DFT results

SrPtSn2Ge (I4mm), on the lattice of SrNiSn2Ge by r2SCAN+rVV10 → density of states within about 0.2 eV of the Fermi level 0.239 states/eV per atom
Au7Al3 (C2/m), on the lattice of Pd7Al3 by r2SCAN+SOC → density of states within about 0.2 eV of the Fermi level 0.223 states/eV per atom
delta-molybdenum monocarbide by OFR2 → density of states within about 0.2 eV of the Fermi level 0.662 states/eV per atom, mean Fermi velocity 5.605 10⁵ m/s, energy relative to the WC type structure 314.0 meV/atom
Ni2AgCu2 (I4mm) by r2SCAN → density of states within about 0.2 eV of the Fermi level 0.734 states/eV per atom, spin polarisation near the Fermi level -60.49 %, largest spin moment on one atom 0.714 μB
Lu2AsTe (P6_3/mmc, No. 194), on the lattice of Sc2AsTe by PBEsol → density of states within about 0.2 eV of the Fermi level 0.382 states/eV per atom, shear modulus (Hill average) 62.91 GPa, Young's modulus (Hill average) 160.1 GPa, elastic constant C11 170.7 GPa, elastic constant C12 78.79 GPa, elastic constant C13 94.59 GPa
Zr4Pd3Au (Pm, No. 6) by MS-PBEl → density of states within about 0.2 eV of the Fermi level 0.931 states/eV per atom
Mo6SnPb (Pm-3, No. 200), -0.75% biaxial strain in the (001) plane by r2SCAN → density of states within about 0.2 eV of the Fermi level 0.550 states/eV per atom, energy relative to the unstrained cell 2.842 meV/atom, mean in-plane stress, positive in tension -3.422 GPa
Hf2CuAs4 (P-4m2, No. 115) by WC → density of states within about 0.2 eV of the Fermi level 0.211 states/eV per atom
Ti5Se4 (I4/m, No. 87), at 5 GPa by SOGGA → density of states within about 0.2 eV of the Fermi level 0.655 states/eV per atom
BaMgIn3 (I-4m2, No. 119) by AM05 → density of states within about 0.2 eV of the Fermi level 0.325 states/eV per atom
HgMnTe2 (P3m1) by LDA (remark: not the ground state) → density of states within about 0.2 eV of the Fermi level 0.402 states/eV per atom, mean Fermi velocity 2.476 10⁵ m/s, spin polarisation near the Fermi level -44.53 %, largest spin moment on one atom 3.917 μB
PtAg2Sn4 (C2/m, No. 12) by HSE06 → density of states within about 0.2 eV of the Fermi level 0.256 states/eV per atom, shear modulus (Hill average) 30.46 GPa, Young's modulus (Hill average) 80.69 GPa, Poisson's ratio (Hill average) 0.324, longitudinal speed of sound in a polycrystal 3.542 km/s, transverse speed of sound in a polycrystal 1.806 km/s
Fe4Ir3Ni (I4/mmm, No. 139) by SOGGA11 (remark: not the ground state) → density of states within about 0.2 eV of the Fermi level 1.320 states/eV per atom, spin polarisation near the Fermi level 16.69 %, largest spin moment on one atom 1.972 μB
La4Tl2O (I4/mmm, No. 139) by HSE06 → density of states within about 0.2 eV of the Fermi level 0.372 states/eV per atom, shear modulus (Hill average) 30.58 GPa, Young's modulus (Hill average) 78.17 GPa, elastic constant C11 115.5 GPa, elastic constant C12 39.96 GPa, elastic constant C13 34.50 GPa
MgCuSn2 (Cmcm) by revTPSS → density of states within about 0.2 eV of the Fermi level 0.395 states/eV per atom
B19 WIr (Pmma, No. 51) by BLYP → density of states within about 0.2 eV of the Fermi level 0.679 states/eV per atom, mean Fermi velocity 5.522 10⁵ m/s
ordered Ge0.875Sn0.125 (P-43m, No. 215) by PBEsol → density of states within about 0.2 eV of the Fermi level 0.042 states/eV per atom, shear modulus (Hill average) 40.75 GPa, Young's modulus (Hill average) 100.7 GPa, elastic constant C11 103.6 GPa, elastic constant C12 43.26 GPa, elastic constant C44 49.85 GPa
ZrNbSi2As2 (P4mm, No. 99) by MS-PBEl → density of states within about 0.2 eV of the Fermi level 0.242 states/eV per atom
Cd4SnSe5 (I4/mmm), +1.5% uniaxial strain along [110] by BEEF-vdW → density of states within about 0.2 eV of the Fermi level 0.152 states/eV per atom, energy relative to the unstrained cell 1.008 meV/atom, uniaxial stress, positive in tension 1.008 GPa
NbTiMoS6 (P3m1, No. 156), +2% biaxial strain in the (0001) plane by LDA (remark: doubtful: the average over energy may be far from the value at the Fermi level itself, and can even change the other way) → density of states within about 0.2 eV of the Fermi level 0.543 states/eV per atom
Ta2Ag (Fmmm, No. 69) by r2SCAN → density of states within about 0.2 eV of the Fermi level 0.629 states/eV per atom, mean Fermi velocity 4.662 10⁵ m/s
Pt2PbGa2 (P6_3/mmc, No. 194) by LDA → density of states within about 0.2 eV of the Fermi level 0.337 states/eV per atom
BaAu2Si (R3m, No. 160) by r2SCAN+rVV10 → density of states within about 0.2 eV of the Fermi level 0.489 states/eV per atom, mean Fermi velocity 5.661 10⁵ m/s
HfFe5 (F-43m), +1% biaxial strain in the (001) plane by HSE06 → density of states within about 0.2 eV of the Fermi level 0.192 states/eV per atom, spin polarisation near the Fermi level 44.21 %, largest spin moment on one atom 3.144 μB